r2SCAN meta-GGA gives a Ga atom (bonded to 4 O; 3.99 Å from the defect) at an O vacancy holding two H (charge +2; as one H on metal and a hydroxyl; the missing O was bonded to 3 In and 1 Ga; nearest metals Ga at 1.9 Å, In at 2.3 Å, In at 2.4 Å, In at 2.6 Å and In at 3.5 Å) in low-density non-crystalline InGaZnO4 (mass density 5.53 g/cm³) (remark: not checked against measurements; a learned potential made the glass; includes a lasting rearrangement of the glass; without the cell's charged background, about 0.2 eV higher per unit of positive charge; with the core hole its sign may differ) an initial-state Ga 1s binding-energy shift (relative to its element's mean in the defect-free film) of 0.07 eV and an initial-state Ga 1s binding-energy shift (relative to the same atom without the defect) of 0.12 eV.